ωB97X-V run on transition state of the gas-phase ligand exchange Ru(acac)2(CO)2 + Al(CH3)3 → Ru(acac)(CH3)(CO)2 + Al(acac)(CH3)2, singlet path; acac: acetylacetonate finished: d(Ru–O) of the breaking bond = 2.12 Å, Mayer bond order of the breaking Ru–O bond = 0.40, d(Al–C) of the breaking bond = 2.05 Å, Mayer bond order of the breaking Al–C bond = 0.82, r_Ru–C (forming bond) = 2.89 Å, BO_Mayer(Ru–C) of the forming bond = 0.22